Computed values

rSCAN predicts that La5P4S in C2/m, monoclinic has a density of states within about 0.4 eV of the Fermi level of 0.231 states/eV per atom. OFR2 gives an arsenic atom occupying a silicon lattice site (AsSi) in AlBaCuSi2 in I-4m2, tetragonal (1 of 10 replaced) (remark: doubtful: it includes the strain energy of another functional's geometry) a substitution energy of -0.49 eV. r2SCAN+SOC gives a neutral carbon monovacancy (VC) (site 3 of 5) in C5NbSi3W in P3m1, trigonal (calculated in a cell of 40 atoms) a density of states within about 0.4 eV of the Fermi level of 0.316 states/eV per atom. DFT (r2SCAN) gives a neutral arsenic-on-gallium antisite (AsGa) (site 2 of 3) in ordered Ga1.5Al0.5NAs in Cm, monoclinic (32-atom supercell, elemental reference states) a formation energy of 2.09 eV. hybrid DFT (HSE06) predicts that AlGa4Y in Pmma, orthorhombic has a density of states within about 0.4 eV of the Fermi level of 0.310 states/eV per atom. DFT (LDA) predicts that a tellurium atom occupying a bromine lattice site (TeBr) (site 3 of 6) in Br6GaRb in P1, triclinic (1 of 18 replaced) has a net spin moment of the cell of 1 μB and a largest spin moment on one atom of 0.345 μB. DFT (r2SCAN) gives the (001) surface of In2HfO5 in Cmcm (16.1 Å film) an ionization energy of 6.30 eV. hybrid DFT (HSE06) predicts that C2FeY2 (001) in C2/m, monoclinic (slab thickness = 16.9 Å) has a net magnetic moment of 0.36 μB/atom. DFT-PBEsol gives a (110) film of InSb (about 8 Å thick, with N for the outermost Sb) a calculated band gap of 0.00 eV. PET-OMat-S (machine-learned potential) gives AuInNi2 in P6mm, hexagonal a lowest optical phonon at the zone centre (negative if imaginary) of 31.46 cm⁻¹. DFT (LDA) gives Ag8Cu (0001) in R-3, rhombohedral (slab thickness = 13.8 Å) a calculated band gap of 0.00 eV. hybrid DFT (HSE06) predicts that La2O5Se2Ta2 (101) in I4/mmm, tetragonal (slab thickness = 12.0 Å) has a work function of 2.14 eV. DFT-PBEsol predicts that the (001) surface of IrNi in I41/amd (11.2 Å film) has a surface energy of 3.28 J/m2. DFT-PBEsol gives GaNb (110) in I41/amd, tetragonal (slab thickness = 7.7 Å) a surface energy of 1.91 J/m2. MS-PBEl gives BaCrCuS2Te in P21/m, monoclinic a largest spin moment on one atom of 3.111 μB. TM predicts that a tin atom occupying an aluminum lattice site (SnAl) in AlC3Nb4 in P63/mmc, hexagonal (Sn doping level: 12.5%) has a density of states within about 0.4 eV of the Fermi level of 0.328 states/eV per atom. DFT-PBEsol predicts that ordered In0.25Ga0.75P0.5As0.5 in Cm, monoclinic has a formation energy of -0.28 eV/atom. PBEsol+DMFT gives a neutral Co-on-Ir antisite in Hf4IrCo3 in R-3m (32-atom cell) a largest lasting moment of a d shell in the paramagnet of 0.721 μB and a largest instantaneous moment of a d shell of 1.550 μB. r2SCAN+D3(BJ) predicts that a sheet of ordered Hf0.8Ti0.2S0.2Se1.8 in Cm, monoclinic (2 monolayers) (remark: doubtful: differences from other cells or methods may come from unequal k-meshes, smearings or other settings) has a cleavage energy of 0.39 J/m2. optB88-vdW predicts that a chlorine atom occupying a selenium lattice site (ClSe) (site 2 of 6) in ordered Hf0.25Zr0.75Se1.5Te0.5 in P3m1, trigonal (1 of 24 replaced) has a density of states within about 0.4 eV of the Fermi level of 0.248 states/eV per atom. DFT (r2SCAN) predicts that Cr5Sc in C2/m, monoclinic has a formation energy of 0.48 eV/atom. DFT (r2SCAN) predicts that In substituting for Si (8-fold site) in BaPd6Si4 in P-6m2 (1 in 12) has a lattice constant a of 7.163 Å, a lattice constant c of 4.110 Å, a mean distance from the doped site to its 8 nearest neighbours of 2.755 Å and a change in volume per atom of 1.974 %. DFT-PBEsol gives bialkali antimonide CsK2Sb (110) (slab thickness = 6.0 Å) a surface energy of 0.21 J/m2. HSE06@PBE predicts that a nitrogen atom occupying an oxygen lattice site (NO) (next to 2 Li and 1 Ta) in lithium tantalate in Cmcm, orthorhombic (1 of 18 replaced) has a calculated gap between filled and empty levels of 2.333 eV, a net spin moment of the cell of 1 μB and a largest spin moment on one atom of 0.255 μB.